DFT results

the reaction Ir(acac)3* → Ir(CH3C(O)CC(CH3)O)(acac)2* + H* on Ir(111) precovered with 15.5 Zn per nm² (1.61 nm² cell, acac: acetylacetonate) was studied in RPBE//rev-vdW-DF2 (remark: the barrier may be too high, as the path starts above the reactants' lowest state; the reactant is unbound in this method, so this means little), where its reaction barrier measured from the adsorbed reactant equals 4.63 eV.
Within rev-vdW-DF2, CH3CH* → CH2CH* + H* on Rh(100) (remark: this method missed its lab check) is found to have a reaction barrier measured from the adsorbed reactant of 0.49 eV.
Within RPBE//rev-vdW-DF2, the surface reaction HCOOH(ads) → HCO(ads) + OH(ads) on (CH3)3CN-covered Mo(321) (3.0 (CH3)3CN per nm²) (surface cell area 1.67 nm²) (remark: the layer rearranges into a lower form than its reference; the layer has a lower arrangement that the search missed; counts from the reactant's rearranged layer; the top may be too high, as its layer is in a higher form than the reactant's; the search may have missed a lower arrangement of the layer) is found to have a reaction barrier measured from the adsorbed reactant of 0.37 eV.
SiH3Cl(ad) → SiH2Cl(ad) + H(ad) on Ni/Si-terminated NiSi(111) precovered with 6.9 × 10¹⁴ Cl atoms/cm² (surface cell area 1.16 nm²) was studied in rev-vdW-DF2 (remark: this method missed its lab check on clean surfaces' barriers), where its reaction barrier measured from the adsorbed reactant equals 0.58 eV.
the reaction Co(iPr-dad)2* → Co(CH3CH(CH3)NCHCNCH(CH3)CH3)(iPr-dad)* + H* on Si-terminated CoSi2(111) precovered with 6.1 Co per nm² (1.49 nm² cell, iPr-dad: 1,4-diisopropyl-1,4-diazabutadiene) was studied in optB88-vdW//rev-vdW-DF2 (remark: the same calculation in rev-vdW-DF2 missed its lab check on clean surfaces' barriers), where its reaction barrier measured from the adsorbed reactant equals 0.12 eV and its transition-state level on the energy profile, with the gas-phase reactant as zero equals -3.31 eV.
the H-loss step SiHI2* → SiI2* + H* on the ScSi(010) slab (Sc/Si-terminated, bulk cell edges c < a < b) was studied in optB88-vdW//rev-vdW-DF2 (remark: the same calculation in rev-vdW-DF2 missed its lab check; only an estimate, as no saddle converged; a reactant or product has no intact minimum; further bonds break past the saddle), where its reaction barrier measured from the adsorbed reactant equals 0.34 eV.
Ru(dmbd)(CO)3* → Ru(CH3C(CH)C(CH2)CH3)(CO)3* + H* on Ru(0001) with 7.5 CO nm⁻² preadsorbed (1.59 nm² cell, dmbd: 2,3-dimethylbutadiene) was studied in r2SCAN+rVV10//rev-vdW-DF2 (remark: the same calculation in rev-vdW-DF2 missed its lab check on clean surfaces' barriers; the barrier may be too high, as the path starts above the reactants' lowest state; only an estimate, as no saddle converged), where its reaction barrier measured from the adsorbed reactant equals 1.04 eV and its transition-state level on the energy profile, with the gas-phase reactant as zero equals -2.89 eV.
Within optB88-vdW//rev-vdW-DF2, the reaction Hf(N(CH3)2)3(Cp)* → Hf(cyclo[CCHCHCHCH])(N(CH3)2)3* + H* on Hf/N-terminated HfN(100) (remark: the same calculation in rev-vdW-DF2 missed its lab check) is found to have a reaction barrier measured from the adsorbed reactant of 0.82 eV and a transition-state level on the energy profile, with the gas-phase reactant as zero of -1.83 eV.
the reaction AlH2(N(CH3)3)* → AlH2* + N(CH3)3* on Al-terminated D023-ZrAl3(110) was studied in RPBE//rev-vdW-DF2, where its reaction barrier measured from the adsorbed reactant equals 0.53 eV.
Within r2SCAN+rVV10//rev-vdW-DF2, the reaction Al(EtCp)(CH3)* → Al(EtCp)* + CH3* on Al-terminated Ni2Al3(10-11) (remark: the same calculation in rev-vdW-DF2 missed its lab check; an adsorbate's ring lies on the surface, and has nearly left its metal; the barrier may be too low, as DFT didn't follow the whole path) is found to have a reaction barrier measured from the adsorbed reactant of 0.35 eV.
the reaction Al(N(CH3)2)2I* → Al(N(CH3)2)2* + I* on Al/Cu-terminated η2-CuAl(001) (axes b < c < a) was studied in rev-vdW-DF2 (remark: this method missed its lab check), where its reaction barrier measured from the adsorbed reactant equals 0.63 eV and its transition-state level on the energy profile, with the gas-phase reactant as zero equals -2.63 eV.
Within RPBE//rev-vdW-DF2, the O2(a) → 2 O(a) step on a NiAl(100) slab with Al termination (remark: the path may rise further; it probably has a faster way to split; only an estimate, as no saddle converged) is found to have a reaction barrier measured from the adsorbed reactant of 0.03 eV and a transition-state level on the energy profile, with the gas-phase reactant as zero of -3.25 eV.